First-principles data

Compound	System	Theory	Remark	Result
non-crystalline Al2O3 with 7.2 surface OH groups per square nanometer	reaction O-H* + Mo(NMe2)4 → O-Mo(NMe2)3* + HNMe2 (Mo(NMe2)4 = tetrakis(dimethylamido)molybdenum) at a full inhibitor layer of bis(dimethylamino)dimethylsilane (bound by SiMe2(NMe2)2 + H* → SiC4H12N* + C2H7N; 1.8 per nm²), less one molecule per cell,, 1.11 nm² surface unit cell, gas-phase pressure of 10 Pa	transition-state theory on optB88-vdW//r2SCAN+rVV10	not checked against measurements; an unconfirmed saddle; its electronic state is in doubt; one patch of a glass that a learned potential made; the slab has a lower form; with estimated vibrations	Arrhenius activation energy of the surface reaction starting from the adsorbed state at 250 °C 0.58 eV; log10 of the first-order rate constant for reaction of the adsorbed species, in s⁻¹, at 250 °C 7.5
methylated amorphous SiO2 as a model for SiOCH, with 2.8 Si–CH3 nm⁻² and 1.4 OH nm⁻²	reaction O-H* + HfCl4 → O-HfCl3* + HCl at a full inhibitor layer of bis(dimethylamino)dimethylsilane (bound by SiMe2(NMe2)2 + H* → SiC4H12N* + C2H7N; 0.7 per nm²), 1.45 nm² surface unit cell, gas-phase pressure of 10 Pa	transition-state theory on r2SCAN+rVV10	not checked against measurements; one patch of a glass that a learned potential made; the slab may have a lower form; with estimated vibrations	Arrhenius activation energy of the surface reaction starting from the adsorbed state at 250 °C 0.55 eV; log10 of the pre-exponential factor for the reaction from the adsorbed state in s⁻¹ at 250 °C 12.6; log10 of the first-order rate constant for reaction of the adsorbed species, in s⁻¹, at 250 °C 7.3; log10 of the rate constant of the reverse reaction in s⁻¹ at 250 °C 9.6; Arrhenius activation energy for desorption of the gaseous product at 250 °C 0.27 eV; log10 of the product desorption prefactor in s⁻¹ (250 °C) 14.0
non-crystalline TiO2 with 4.1 surface OH groups per square nanometer	reaction Ru(tmm)(CO)3 → Ru(tmm)(CO)2* + CO (Ru(tmm)(CO)3 = tricarbonyl(trimethylenemethane)ruthenium) at a full inhibitor layer of pyridine (bound by pyridine + H* → C5H6N*; 1.4 per nm²), 1.46 nm² surface unit cell, gas-phase pressure of 10 Pa	transition-state theory on ωB97M-V//r2SCAN+rVV10	not checked against measurements; an unconfirmed saddle; one patch of a glass that a learned potential made; the reference layer relaxed to a lower form; with estimated vibrations	Arrhenius activation energy of the surface reaction starting from the adsorbed state at 250 °C 1.55 eV; log10 of the first-order rate constant for reaction of the adsorbed species, in s⁻¹, at 250 °C -2.2; log10 of the rate constant of the reverse reaction in s⁻¹ at 250 °C 6.1; log10 γ (γ = reaction probability per collision) at 250 °C -13.3
clean (111) surface of copper	reaction [C4H9S]* + MoO2Cl2 → Cl* + [C4H9S]MoO2Cl at a full inhibitor layer of butanethiol (bound by BuSH → C4H9S* + ½ H2; 6.1 per nm²), 1.48 nm² surface unit cell, gas-phase pressure of 10 Pa	transition-state theory on r2SCAN+rVV10	not checked against measurements; a lower path may exist; from a constrained structure, not a true saddle; with estimated vibrations	Arrhenius activation energy of the surface reaction starting from the adsorbed state at 400 °C 1.88 eV; log10 of the pre-exponential factor for the reaction from the adsorbed state in s⁻¹ at 400 °C 12.2; log10 of the first-order rate constant for reaction of the adsorbed species, in s⁻¹, at 400 °C -1.8; log10 γ (γ = reaction probability per collision) at 400 °C -15.2
a-Si3N4 slab terminated by NH2 (4.3 nm⁻²) and NH (4.3 nm⁻²)	reaction N-H* + MoOF4 → N-MoOF3* + HF at a full inhibitor layer of acetic acid (bound by AcOH + NH2* → C2H3O2* + NH3; 4.3 per nm²), less one molecule per cell,, 1.16 nm² surface unit cell, gas-phase pressure of 10 Pa	transition-state theory on HSE06-D3(BJ)//r2SCAN+rVV10	not checked against measurements; its edge-sharing tetrahedra may be unusually reactive; one patch of a glass that a learned potential made; the slab has a lower form; with estimated vibrations	Arrhenius activation energy of the surface reaction starting from the adsorbed state at 400 °C 1.09 eV; log10 of the first-order rate constant for reaction of the adsorbed species, in s⁻¹, at 400 °C 5.1; log10 of the rate constant of the reverse reaction in s⁻¹ at 400 °C 6.4; Arrhenius activation energy for desorption of the gaseous product at 400 °C 0.41 eV; base-10 logarithm of the product desorption rate constant in s⁻¹ at 400 °C 11.2; log10 γ (γ = reaction probability per collision) at 400 °C -3.2
dimerized Si(100)-(2×1) surface saturated with one H atom per dimer atom	reaction Mo(cht)(CO)3 → Mo(cht)(CO)2* + CO (Mo(cht)(CO)3 = tricarbonyl(cycloheptatriene)molybdenum), 1.18 nm² surface unit cell, gas-phase pressure of 10 Pa	transition-state theory on HSE06-D3(BJ)//r2SCAN+rVV10	r2SCAN+rVV10 missed its lab check on sticking probabilities; with estimated vibrations	Arrhenius activation energy of the surface reaction starting from the adsorbed state at 250 °C 1.56 eV; log10 of the first-order rate constant for reaction of the adsorbed species, in s⁻¹, at 250 °C -2.0; log10 of the rate constant of the reverse reaction in s⁻¹ at 250 °C 5.4; log10 γ (γ = reaction probability per collision) at 250 °C -14.2
amorphous MoO3 with 4.1 OH per nm² (a model of molybdenum's native oxide)	reaction O-H* + MoCl5 → O-MoCl4* + HCl at a full inhibitor layer of aniline (bound by aniline + OH* → C6H6N* + H2O; 2.7 per nm²), 1.46 nm² cell, gas at 10 Pa	transition-state theory on rev-vdW-DF2//r2SCAN+rVV10	not checked against measurements; a higher saddle may lie on the way; a structure isn't fully relaxed; from a constrained structure, not a true saddle; one patch of a glass that a learned potential made; with estimated vibrations	Arrhenius activation energy of the surface reaction starting from the adsorbed state at 400 °C 0.63 eV; log10 of the first-order rate constant for reaction of the adsorbed species, in s⁻¹, at 400 °C 8.5; log10 of the rate constant of the reverse reaction in s⁻¹ at 400 °C 9.2; log10 γ (γ = reaction probability per collision) at 400 °C -2.2
non-crystalline Ta2O5 with 4.7 surface OH groups per square nanometer	reaction O-[C4H12NSi]* + Ru(EtCp)2 → O-Ru(EtCp)* + [C4H12NSi]EtCp (Ru(EtCp)2 = bis(ethylcyclopentadienyl)ruthenium) at a full inhibitor layer of bis(dimethylamino)dimethylsilane (bound by SiMe2(NMe2)2 + H* → SiC4H12N* + C2H7N; 3.1 per nm²), 1.27 nm² surface unit cell, gas-phase pressure of 10 Pa	transition-state theory on ωB97M-V//r2SCAN+rVV10	not checked against measurements; from a constrained structure, not a true saddle; one patch of a glass that a learned potential made; the slab has a lower form; with estimated vibrations	Arrhenius activation energy of the surface reaction starting from the adsorbed state at 250 °C 5.99 eV; log10 of the first-order rate constant for reaction of the adsorbed species, in s⁻¹, at 250 °C -45.7; log10 γ (γ = reaction probability per collision) at 250 °C -57.9